1. HfZr3As2P2 (P3m1): r2SCAN mean Bader basin volume V_Bader of Hf 13.7 Å³, mean Bader basin volume V_Bader of Zr 14.0 Å³, mean Bader basin volume V_Bader of As 26.1 Å³, mean Bader basin volume V_Bader of P 23.2 Å³
2. Ti4GaSiN2 (P-6m2): r2SCAN mean Bader basin volume V_Bader of Ti 9.4 Å³, mean Bader basin volume V_Bader of Ga 20.7 Å³, mean Bader basin volume V_Bader of Si 19.8 Å³, mean Bader basin volume V_Bader of N 11.2 Å³
3. C6H6CdN10O2S (P-1): r²SCAN+rVV10 mean Bader basin volume V_Bader of Cd 15.3 Å³, mean Bader basin volume V_Bader of C 10.3 Å³, mean Bader basin volume V_Bader of O 19.0 Å³, mean Bader basin volume V_Bader of N 14.0 Å³, mean Bader basin volume V_Bader of H 5.8 Å³, mean Bader basin volume V_Bader of S 4.5 Å³
4. MgNiW2O8 (P1): r²SCAN+U mean Bader basin volume V_Bader of Mg 4.7 Å³, mean Bader basin volume V_Bader of Ni 9.0 Å³, mean Bader basin volume V_Bader of W 9.0 Å³, mean Bader basin volume V_Bader of O 13.0 Å³
5. ZrV6Sn6 (P6/mmm): r2SCAN mean Bader basin volume V_Bader of Zr 16.5 Å³, mean Bader basin volume V_Bader of V 12.8 Å³, mean Bader basin volume V_Bader of Sn 24.1 Å³
6. Ti3Cr8Al (R3m): r2SCAN mean Bader basin volume V_Bader of Ti 10.3 Å³, mean Bader basin volume V_Bader of Cr 14.4 Å³, mean Bader basin volume V_Bader of Al 10.8 Å³
7. CaMnSn (P4/nmm): r2SCAN mean Bader basin volume V_Bader of Ca 15.7 Å³, mean Bader basin volume V_Bader of Mn 17.6 Å³, mean Bader basin volume V_Bader of Sn 42.2 Å³
8. Sc4PtC2 (Cmcm): r2SCAN mean Bader basin volume V_Bader of Sc 11.0 Å³, mean Bader basin volume V_Bader of Pt 31.6 Å³, mean Bader basin volume V_Bader of C 18.7 Å³
9. Y2GaSi2 (Immm): r2SCAN mean Bader basin volume V_Bader of Y 16.2 Å³, mean Bader basin volume V_Bader of Ga 21.6 Å³, mean Bader basin volume V_Bader of Si 24.2 Å³
10. KHg2F6 (C2/m): r²SCAN+rVV10 mean Bader basin volume V_Bader of K 19.6 Å³, mean Bader basin volume V_Bader of Hg 18.1 Å³, mean Bader basin volume V_Bader of F 16.3 Å³
11. Ta5Ge3C (P6_3/mcm): r2SCAN mean Bader basin volume V_Bader of Ta 14.2 Å³, mean Bader basin volume V_Bader of Ge 18.1 Å³, mean Bader basin volume V_Bader of C 10.7 Å³
12. V2Ru2Ga (Cmcm): r2SCAN mean Bader basin volume V_Bader of V 10.1 Å³, mean Bader basin volume V_Bader of Ru 17.2 Å³, mean Bader basin volume V_Bader of Ga 12.4 Å³
13. Nb3Mn2Ru (P4/mmm): r2SCAN mean Bader basin volume V_Bader of Nb 13.9 Å³, mean Bader basin volume V_Bader of Mn 14.2 Å³, mean Bader basin volume V_Bader of Ru 18.3 Å³
14. C11H12Cl3N2O2PS (P-1): r²SCAN+rVV10 mean Bader basin volume V_Bader of C 10.2 Å³, mean Bader basin volume V_Bader of H 5.9 Å³, mean Bader basin volume V_Bader of P 4.4 Å³, mean Bader basin volume V_Bader of O 18.3 Å³, mean Bader basin volume V_Bader of N 13.6 Å³, mean Bader basin volume V_Bader of S 26.5 Å³
15. Zn3MnS4 (P3m1): r2SCAN mean Bader basin volume V_Bader of Zn 13.2 Å³, mean Bader basin volume V_Bader of Mn 13.7 Å³, mean Bader basin volume V_Bader of S 26.8 Å³
16. Gd2Co3Si5 (Ibam): r2SCAN mean Bader basin volume V_Bader of Gd 15.7 Å³, mean Bader basin volume V_Bader of Co 14.0 Å³, mean Bader basin volume V_Bader of Si 15.0 Å³